Calculated properties

r2SCAN0 run on La2BiSbTe2 (P-4m2), neutral Bi-on-La antisite, 24-atom cell finished: theoretical widest gap near the Fermi level = 0.296 eV, theoretical gap between filled and empty levels = 0.296 eV
PBEsol run on InSb3Se4Te2, 2D form (remark: doubtful) finished: ionization energy = 5.46 eV
PBEsol run on Pd2Cu2InSn (I4mm) finished: lowest optical phonon at the zone centre (negative if imaginary) = 71.46 cm⁻¹
HSE06 run on VW3Cr4 (P4/mmm) finished: density of states within about 0.2 eV of the Fermi level = 0.473 states/eV per atom
HSEsol run on SrCaSn(110) surface (F-43m), 13.6 Å thin film finished: theoretical smallest direct gap = 0.815 eV
AM05 run on La2AgCu3 (Fmmm) finished: density of states within about 0.4 eV of the Fermi level = 0.683 states/eV per atom
AM05 run on KNaHg2Br6 (R-3) finished: theoretical widest gap near the Fermi level = 2.138 eV, theoretical gap between filled and empty levels = 2.138 eV
rVV10 run on Ni5GaSe2 (I4/mmm), 2D form, 1L nanosheet finished: work function = 4.86 eV